First-principles data

DFT-r2SCAN gives orthorhombic Be<sub>2</sub>GeO<sub>4</sub> [Pnnm, No. 58] a highest principal lattice thermal conductivity (LTC) at room temperature from an r2SCAN phonon BTE calculation of 40.34 W/(m K) and a lattice heat conductivity over linear thermal expansivity (λ<sub>lat</sub>/α) at room temperature with the r2SCAN functional of 3.22 MW/m.

DFT-r2SCAN gives tetragonal ZnBeSb<sub>4</sub> [P4<sub>1</sub>, No. 76] (temperature: 300) a highest principal lattice thermal conductivity (LTC) at room temperature from an r2SCAN phonon BTE calculation of 9.86 W/(m K), an isotopically pure average lattice thermal conductivity at room temperature (r2SCAN, BTE) of 9.46 W/(m K), a Γ<sub>4ph</sub>/Γ<sub>total</sub> of heat-carrying phonons at room temperature (r2SCAN, BTE) of 7.8 %, a mean free path above which phonons carry half of the heat at room temperature (Boltzmann transport, r²SCAN) of 256.2 nm, a r2SCAN-BTE κ<sub>l</sub> ∥ a at room temperature of 9.86 W/(m K) and a κ<sub>L</sub> along b at room temperature (r2SCAN, phonon BTE) of 9.86 W/(m K).

DFT-r2SCAN gives LaB3O6 [P21/c] (temperature: 300) a highest principal lattice thermal conductivity (LTC) at room temperature from an r2SCAN phonon BTE calculation of 6.07 W/(m K), an isotopically pure average lattice thermal conductivity at room temperature (r2SCAN, BTE) of 5.96 W/(m K), a Γ<sub>4ph</sub>/Γ<sub>total</sub> of heat-carrying phonons at room temperature (r2SCAN, BTE) of 4.6 %, a mean free path above which phonons carry half of the heat at room temperature (Boltzmann transport, r²SCAN) of 18.1 nm, a r2SCAN-BTE κ<sub>l</sub> ∥ a at room temperature of 5.86 W/(m K) and a κ<sub>L</sub> along b at room temperature (r2SCAN, phonon BTE) of 6.07 W/(m K).

DFT-r2SCAN gives Y2IrO6 [P21/c] (temperature: 300, grain: 50) (remark: without scattering by spins) a highest principal lattice thermal conductivity (LTC) at room temperature from an r2SCAN phonon BTE calculation of 4.83 W/(m K), an isotopically pure average lattice thermal conductivity at room temperature (r2SCAN, BTE) of 3.73 W/(m K), a r2SCAN-BTE κ<sub>l</sub> ∥ a at room temperature of 4.00 W/(m K), a κ<sub>L</sub> along b at room temperature (r2SCAN, phonon BTE) of 4.83 W/(m K) and a c-axis phonon thermal conductivity κ<sub>ph</sub> at room temperature (Boltzmann transport equation, r²SCAN meta-GGA) of 2.59 W/(m K).